a free-standing (011) film of 8 cation layers cut from polar orthorhombic (Pca21) Hf0.5Zr0.5O2, polar axis c, Hf and Zr in alternate planes, with 1 × (O²⁻ added on the positive face and O²⁻ taken off on the negative face) per 37 Å² cell / HSE06 on r2SCAN+rVV10 geometries (remark: not checked against measurements; includes the effect of the field from its faces' net charge; it may have no barrier to the lower form; only metastable) / slab energy in excess of the bulk crystal divided by the total area of both surfaces: 1.676 J m⁻² / relative energy with the bulk monoclinic (P21/c) phase set to zero: 556.7 meV per cation
a free-standing (010) film of 3 cation layers cut from θ (C2/m) Al2O3, indexed on a 11.8 × 2.9 × 5.6 Å cell, bare / r2SCAN on r2SCAN+rVV10 geometries (remark: not checked against measurements; the film left that phase as it relaxed, and what it became depends on the search) / slab energy in excess of the bulk crystal divided by the total area of both surfaces: 1.353 J m⁻² / energy relative to the bulk α (corundum, R-3c) phase: 956.2 meV per cation / magnitude of the vacuum-level offset between the two faces: 0.00 eV
unsupported 6-cation-layer ZrO2 (001) slab cleaved from the tetragonal P42/nmc phase, indexed on a 3.6 × 3.6 × 5.2 Å cell, with 1 HF taken up on each face per 26 Å² cell / HSE06 on r2SCAN+rVV10 geometries (remark: not checked against measurements; the film left that phase as it relaxed, and what it became depends on the search) / surface excess energy per unit area relative to the parent crystal and gaseous HF at 0 K, averaged over both sides: -0.062 J m⁻² / E_form from bulk monoclinic P21/c and free molecular HF at 0 K: 78.8 meV per cation / energy of adsorption on the initially bare film, per HF (negative when energetically favoured): -2.153 eV
freestanding HfO2 membrane with (111) faces and 8 cation layers, derived from the polar oIII polymorph (Pca2_1), polar axis c, bare / PBEsol in Quantum ESPRESSO on r2SCAN+rVV10 geometries (remark: not checked against measurements; includes the effect of the field from its faces' net charge) / slab energy in excess of the bulk crystal divided by the total area of both surfaces: 1.528 J m⁻²
a free-standing (0001) film of 3 cation layers cut from wurtzite (P63mc) GaN, bare, faces named by its polarization as cut / one-shot HSE06 on r2SCAN+rVV10 orbitals and geometries (remark: not checked against measurements; the film left that phase as it relaxed, and what it became depends on the search) / slab energy in excess of the bulk crystal divided by the total area of both surfaces: 1.744 J m⁻² / formation energy E_f with respect to bulk wurtzite (P63mc): 637.2 meV per cation
unsupported w-AlN(0001) film (P6_3mc, 4 cation layers), bare, faces named by its polarization as cut / PBEsol on r2SCAN+rVV10 geometries (remark: not checked against measurements; the film left that phase as it relaxed, and what it became depends on the search) / slab energy in excess of the bulk crystal divided by the total area of both surfaces: 2.252 J m⁻² / formation energy E_f with respect to bulk wurtzite (P63mc): 585.5 meV per cation / difference in vacuum energy level, positively poled face minus negatively poled face: -0.02 eV
unsupported w-ZnO(0001) film (P6_3mc, 2 cation layers), bare, faces named by its polarization as cut / r2SCAN on r2SCAN+rVV10 geometries (remark: not checked against measurements; the film left that phase as it relaxed, and what it became depends on the search) / slab energy in excess of the bulk crystal divided by the total area of both surfaces: 0.793 J m⁻² / formation energy E_f with respect to bulk wurtzite (P63mc): 447.6 meV per cation / difference in vacuum energy level, positively poled face minus negatively poled face: -0.02 eV